- low-density a-InGaZnO₄ model with ρ = 5.53 g·cm⁻³, O atom (bonded to 3 In and 1 Zn; 3.80 Å from the defect) at an O vacancy holding one H (charge -1; as H on metal; the missing O was bonded to 4 In; nearest metals In at 1.9 Å, In at 2.0 Å, In at 2.5 Å, In at 2.7 Å and Ga at 3.6 Å): r²SCAN (remark: not checked against measurements; a learned potential made the glass; metals trap two of the electrons, and in HSE06 such forms are almost never as stable as charge +1; includes a lasting rearrangement of the glass; without the cell's charged background, about 0.2 eV higher per unit of positive charge; with the core hole its sign may differ) initial-state O 1s core-level shift (CLS) from the mean O binding energy in the defect-free film -0.37 eV, defect-induced initial-state shift in the O 1s binding energy of the same atom 0.00 eV